First-principles data

* Ru5Co3Ni2 (space group Cmmm): GGA-PBE net magnetization 0.37 Bohr magnetons per atom
* Na₂KS₃ (space group Amm2), under uniaxial strain of +1.5% in the [100] direction: GGA-PBE a 5.727 Å, b lattice parameter 13.66 Å, c 7.991 Å, density 1.926 g cm⁻³, mean nearest-neighbor separation 2.563 Å, smallest first-neighbour distance of sulfur 2.140 Å